Simulation summary

Calculations on phosphorus at the sulfur position (next to 2 Cd and 4 Mg) in MgCdS2 [P4/mmm, #123] (on 1 of 16 sublattice sites) with GGA-PBEsol (remark: doubtful) yield a net spin moment of the cell of 0.271 μB and a largest spin moment on one atom of 0.042 μB.
With r2SCAN+D4, we obtain for the neutral nitrogen self-interstitial in LaIn2N3 [P-3m1, #164] (24-atom host supercell) (remark: doubtful) a net spin moment of the cell of 0.918 μB.
Calculations on boron at the silicon position (next to 4 N) in N-melilite La2Si3N4O3 (16.7% B-doped) with PBE+D3 yield a net spin moment of the cell of 0.944 μB and a largest spin moment on one atom of 0.172 μB.
Calculations on antimony at the silicon position in sinoite (Si2N2O) (on 1 of 12 sublattice sites) with GGA-PBE yield a net spin moment of the cell of 0.999 μB and a largest spin moment on one atom of 0.212 μB.